Computed values

Task: estimate the DFT-r2SCAN result for Ag on Ta's site in amorphous TaB2 (mean over sites) (remark: not checked against measurements; a learned potential made the glass; some hops end in hardly any well; sites were chosen for an easy hop of the host's atom).
Answer: jump barrier into an adjacent tantalum vacancy 0.37 eV

Task: estimate the r²SCAN+rVV10 result for polar orthorhombic (Pca21) HfO2 with Sr on 9.38% of the cation sites and compensating vacancies on 4.69% of the O sites (stress-free, one quasi-random Hf29Sr3O61 cell, single domain, axis 1 the long one and 3 along the polarization as counted from fluorite) (remark: not checked against measurements; the polar phase is strongly distorted; uncertain, as one strain is very soft; functionals disagree widely).
Answer: piezoelectric strain coefficient d<sub>33</sub> -2.0 pm/V

Q: What does LAK on r²SCAN geometries give for a Ga atom (bonded to 4 O; 3.10 Å from the defect) at interstitial H (charge +1; as a hydroxyl; nearest metals Zn at 2.4 Å, In at 2.6 Å, In at 2.7 Å, Zn at 2.9 Å and Zn at 3.0 Å) in amorphous phase of InGaZnO<sub>4</sub> (3 K/ps quench) (remark: such values missed their lab check; a learned potential made the glass)?
A: The ⁷¹Ga C_Q is 12.9 MHz.

Task: estimate the binary-encounter-Bethe (BEB) theory on Hartree-Fock orbitals with an ωB97M-V threshold result for gaseous SiMe3(tBu) (name: (tert-butyl)trimethylsilane) (remark: not checked against measurements).
Answer: total electron-impact ionization cross section at 10 eV 0.117 Å², total electron-impact ionization cross section at 12 eV 0.539 Å², total electron-impact ionization cross section at 15 eV 2.21 Å², total electron-impact ionization cross section at 20 eV 7.43 Å², total electron-impact ionization cross section at 30 eV 15.1 Å² and total electron-impact ionization cross section at 50 eV 21.3 Å²

Q: What does harmonic transition-state theory on RPBE//rev-vdW-DF2 give for the elementary step SiHF* → SiF* + H* on the Ru/Si-terminated (110) surface of RuSi in the CsCl structure type?
A: The decadic logarithm of the forward rate coefficient in s⁻¹ at 200 °C is 6.1, the decadic logarithm of the forward rate coefficient in s⁻¹ at 300 °C is 7.4, the decadic logarithm of the forward rate coefficient in s⁻¹ at 400 °C is 8.3 and the log10 of the reverse rate coefficient in s⁻¹ per surface site at 300 °C, for unit coverages of the reacting species is 7.2.

Q: What does r²SCAN ΔSCF on r²SCAN+rVV10 geometries give for a surface O atom (bonded to Ir, and to C of the adsorbate; 0.8 Å above the adsorbate-free surface's top heavy atom) beside reacted CF2 (split into CF (on Ir and O) and F (on Ir)) on Ir(111)-(2×2)-O (θ = 1/4, fcc sites) (θ = 0.98 nm⁻²) (remark: its lab check passed, but had no case like this; other products may be lower)?
A: The oxygen 1s electron binding energy below the Fermi level after calibration against a single experimental peak is 531.00 eV.

Task: estimate the optB88-vdW//rev-vdW-DF2 result for the reaction Sc(C2H5)Cp2* → ScCp2* + C2H5* on Al/Sc-terminated Al3Sc(111) (remark: this method puts whole depositions too far uphill).
Answer: reaction energy with each species adsorbed separately -0.40 eV

Task: estimate the LC-ωPBE-D3(BJ)/SMD//B3LYP-D4 result for the formation of SiF(OH)(PH<sub>2</sub>)(SiH<sub>3</sub>) and SiH<sub>4</sub> from HF and Si(OH)(PH<sub>2</sub>)(SiH<sub>3</sub>)<sub>2</sub> in aqueous solution (1 mol dm⁻³ in pure water, undissociated forms, no explicit solvent) (remark: checked against only a few measurements; the continuum hydrates HF too weakly).
Answer: reaction free energy at 25 °C -125.3 kJ mol⁻¹

Task: estimate the DFT-r2SCAN result for orthorhombic Hf<sub>0.5</sub>Zr<sub>0.5</sub>O<sub>2</sub> (Pbcn, nonpolar) doped with 3.12 cation% Al and 1.56 anion% F (cell and ions relaxed to zero stress, single Zr<sub>16</sub>Hf<sub>15</sub>AlO<sub>63</sub>F SQS cell) (remark: not checked against measurements).
Answer: relative energy with respect to the ferroelectric Pca2_1 phase 37.7 meV per formula unit

Task: estimate the r²SCAN+rVV10 result for the band of the Si-N stretch of NH2 bonded to Si (mixed with the motion of the slab's own bonds; rock of NH2 bonded to Si; one mode per cell) at the reacting site after the step N-MoF5* + N2H4 → N-MoF4(NHNH2)* + HF (earlier: MoF6 binds at N-H and loses F as HF; one surface proton had also moved) on β-Si<sub>3</sub>N<sub>4</sub>(0001) with 6.0 NH<sub>2</sub>/nm² and 6.0 NH/nm² (lateral cell size 1.5 nm²) (remark: such values missed their lab check in r2SCAN+rVV10; the product may have lower forms).
Answer: harmonic frequency ω 900 1/cm and harmonic band position after H → D exchange 845 1/cm

Q: What does B2GP-PLYP-D3(BJ)//ωB97X-D3(BJ) give for gaseous Ga(SiH3) (name: (silyl)gallium) (remark: not checked against measurements)?
A: The vertical ionization energy is 7.63 eV, the adiabatic IP is 7.31 eV, the VEA is 0.49 eV, the EA_ad is 0.57 eV and the anion VDE is 0.62 eV.

Task: estimate the r²SCAN+rVV10 result for SiCl4 adsorbed on hydroxylated anatase TiO2(001), with 4.7 terminal OH per nm² (coverage 0.78 per nm², intact) (remark: the real surface's reconstruction is left out).
Answer: Bader net charge on the adsorbed molecule or its fragments 0.14 e and vacuum level shift upon adsorption 0.18 eV